{"compound": "amorphous indium zinc oxide with an atomic In:Zn ratio of 2:1", "system": "O atom (neighbours In at 2.04 Å (which has 5 O), In at 2.09 Å (6 O), In at 2.12 Å (5 O)), defect-free, quenched sample 3, rearranged to a lower form, 1 eV broadening, energy scale calibrated to ZnO's measured peak", "method": "r2SCAN with a full core hole", "remark": "such values missed their lab check; a learned potential made the glass", "O K-edge XANES onset energy at σ = 0.25 Mb [eV]": 531.24, "centre of gravity of the oxygen K-edge X-ray absorption spectrum over 528–548 eV [eV]": 538.37, "O K-edge XAS peak position (1st of 3 peaks) [eV]": 533.8, "photon energy of O K-edge absorption peak 2 of 3 [eV]": 539.2, "O K-edge XANES peak position (peak 3 of 3) [eV]": 541.7}